Computed values

Formula & Symmetry & System & Method & Result \\
\hline
C$_{12}$H$_{12}$CdCl$_2$N$_2$ & C2/c & - & r2SCAN+rVV10 & E above hull 153 meV/atom; atomization energy per atom 4.82 eV atom⁻¹; volumetric mass density 1.97 g/cm³ \\
RhPt5Cu2 & Pbam & - & r²SCAN & plasma frequency 5.48 eV; square root of the mean-square Fermi velocity 4.87 ×10⁵ m/s; electrical resistivity times electron MFP 8.62 ×10⁻¹⁶ Ω m²; smallest intraband plasma frequency 5.32 eV; largest principal plasma frequency 5.60 eV; product of bulk resistivity and mean free path (ρ$_{0λ}$) along the optimal axis 8.24 ×10⁻¹⁶ Ω m² \\
BiPd & P6$_3$/mmc & - & r²SCAN & electric field gradient V$_{zz}$ at Bi 6.28 ×10²¹ V/m²; electric field gradient asymmetry η at the bismuth nucleus 0.00; Bi quadrupolar coupling constant C$_Q$ (absolute value) 64.1 MHz; highest zero-field quadrupole resonance frequency of the Bi nuclei 10.7 MHz \\
Fe$_2$O$_5$Sr$_2$ & Fmmm & - & r2SCAN+U shifted to the HSE06 gap & refractive index n along [100] at λ = 589 nm 2.11; n$_b$(589 nm) 2.04; refractive index along the c axis at 589 nm 2.15 \\
KAlF4 & P4/mmm & - & r²SCAN & energy separation between the two highest valence bands 0.00 eV \\
GdAgO2 & P63/mmc & 155Gd Mössbauer spectrum & r²SCAN & δ(Gd) relative to the SmPd$_3$ source 0.53 mm/s; gadolinium nuclear quadrupole coupling e²Qq 10.79 mm/s; electric field gradient V$_{zz}$ at Gd 24.5 ×10²¹ V/m²; electric field gradient asymmetry η at the gadolinium nucleus 0.00 \\
B$_3$Ca$_4$HoO$_{10}$ & Cm & - & r²SCAN & m$_e$* 0.66 m_e \\
GaNScTi$_2$ & P4/mmm & - & r²SCAN & unscreened plasma energy of the conduction electrons 3.02 eV; lowest of the three principal unscreened plasma energies 2.89 eV; ħω of the lowest plasmon 15.30 eV; solar absorptance of an opaque sample 50 %; fraction of daylight transmitted by a 10-nm-thick film 19 %; energy width ΔE of the hyperbolic window 0.00 eV \\
Be$_4$CrIr & F$\bar{4}$3m & - & r²SCAN & site-resolved magnetic moment (Cr) 2.75 μB; site-resolved magnetic moment (Ir) 0.18 μB \\
F$_2$H$_4$N$_2$Sn & C2/m & - & r2SCAN+rVV10 & pressure coefficient of the band gap dE_g/dP 28.5 meV/GPa; theoretical band-gap deformation potential dE_g/d ln V -1.03 eV; theoretical logarithmic volume derivative of the minimum direct bandgap -1.84 eV; bulk modulus of elasticity 36.1 GPa \\
MnNb$_2$Ti & I4/mmm & - & r²SCAN & volume per atom 15.7 A^3/atom \\
Ru$_{12}$Si$_7$Y$_2$ & P$\bar{6}$ & - & r²SCAN & mean Bader basin volume V$_{Bader}$ of Y 14.3 Å³; mean Bader basin volume V$_{Bader}$ of Ru 16.8 Å³; mean Bader basin volume V$_{Bader}$ of Si 11.2 Å³ \\